Computed values

A C atom (in C4H10O2Sb; bonded to 2 H, O and C; C-O 1.44 Å, C-C 1.51 Å) of the adsorbed product of the step O-H* + Sb(OEt)3 → O-Sb(OEt)2* + EtOH on α-cristobalite SiO2(101) with 4.9 Q³ silanols/nm² (at a coverage of 0.61/nm²) was studied in PBEsol ΔSCF on r2SCAN+rVV10 geometries (remark: not checked against measurements; the product may have lower forms; less sure, as electrons probably drifted into a level that the hole pulls down), where its core-level C 1s binding-energy shift (relative to C bonded to 2 H, O and C in gaseous Sb(OEt)3) equals 0.20 eV.

The C–Lu complex (CO–LuHf) in monoclinic HfO2 (P2_1/c, no. 14) (charge +3, on the O site with 3 Hf at 2.04 to 2.14 Å, atom: C with 2 O at 1.32 to 1.33 Å and 2 Hf at 2.39 to 2.65 Å, part of the defect) was studied in r2SCAN ΔSCF (remark: such values missed their lab check; less sure, as charge may have moved towards the hole), where its core-level C 1s binding-energy shift (relative to interstitial C at charge +4) equals -3.35 eV and its final-state (screening) part of the C 1s shift (relative to interstitial C at charge +4) equals -0.48 eV.

Within r2SCAN ΔSCF on r2SCAN+rVV10 geometries, a C atom (bonded to H, 2 C and Mg; one of 3 alike) of intact adsorbed MgCp2 on pristine monoclinic ZrO2(-111) (at a coverage of 0.75/nm²) (remark: not checked against measurements; partly dissociated, with a bond stretched by over 18%) is found to have a core-level C 1s binding-energy shift (relative to C bonded to H, 2 C and Mg in gaseous MgCp2) of -0.82 eV, an initial-state part of the C 1s shift (relative to C bonded to H, 2 C and Mg in gaseous MgCp2) of 0.46 eV and a final-state (screening) part of the C 1s shift (relative to C bonded to H, 2 C and Mg in gaseous MgCp2) of -1.28 eV.

A C atom (in C3H9Si; bonded to 3 H and Si; one of 3 alike) of reacted SiMe3Cl (split into C3H9Si (on O) and Cl (on Al)) on pristine am-Al2O3 surface (at a coverage of 0.90/nm²) was studied in HSE06 ΔSCF on r2SCAN+rVV10 geometries (remark: not checked against measurements; one small patch, and a learned potential made the glass; other products may be lower), where its core-level C 1s binding-energy shift (relative to C bonded to 3 H and Si in gaseous SiMe3Cl) equals -0.50 eV.